Calculated properties

compound & space group & case & method & volume per atom [A^3/atom] \\
\hline
AlB₃N₄ & Imm2, no. 44 & at 0.5 GPa & PET-OMat-S+D3(BJ) (machine-learned potential) & 10.4 \\